- Ti-site Mn at the (011) twin boundary in the C54 phase of TiSi2, most stable site, one solute atom per 1.13 nm², with a the shortest axis and c the longest: r2SCAN meta-GGA shortest Mn-Si distance from the solute 2.43 Å, shortest Mn-Ti distance from the solute 3.17 Å, Q_Bader(Mn solute) 0.34 e, atomic magnetic moment of the Mn solute, Hirshfeld partitioning 2.26 Bohr magnetons, Voronoi polyhedral volume of the Mn solute atom 13.6 Å^3